barium protactinium oxide BaPa2O6 (P-31m) by r2SCAN meta-GGA (remark: without LO-TO splitting) → top zone-centre optical mode 667 cm-1
barium strontium iridium oxide Ba2SrIrO6 (C2/m) by r2SCAN meta-GGA (remark: without LO-TO splitting) → top zone-centre optical mode 755 cm-1